Computed values

* Mg3AsBr3 [Pm, No. 6]: r2SCAN meta-GGA formation energy per atom -1.35 eV atom⁻¹
* La2Rh3Ni [R-3m]: revTPSS formation energy per atom -0.58 eV atom⁻¹